{"formula": "As1 Li2 O6 Ta1", "sg": "R3", "case": "lattice parameters set to Li2TaNbO6 values", "xc": "PBEsol", "theoretical bandgap [eV]": 2.23}
{"formula": "ordered W0.25Mo0.75Se2", "sg": "P-6m2", "xc": "rVV10", "theoretical bandgap [eV]": 0.79}